At the r2SCAN level, Cl on O's site in amorphous In-Ga oxide (In:Ga = 2:1) (at an O site originally bonded to Ga at 1.85 Å, In at 2.07 Å, In at 2.11 Å) (remark: a learned potential made the glass; not checked against measurements; one site in one model; may include the glass's own relaxation; in a larger cell the conduction band may take its electrons) shows a transition level ε(+/-) measured down from the CBM of -1.83 eV.

At the r2SCAN molecular dynamics level, one impact of a neutral 25 eV Ar atom on rearranged form of amorphous SiO2 with F (incident along the normal, aimed at a point 0.1 Å from the middle of the widest gap between the top atoms, on a line that passes 1.84 Å from F 0.5 Å below the top and 1.56 Å from O 1.2 Å below the top, slab at 0 K, at the moment of the greatest force on the projectile) (remark: the total energy wasn't well conserved; one trajectory, not a mean; a learned potential made the glass) shows a projectile kinetic energy of 6.56 eV.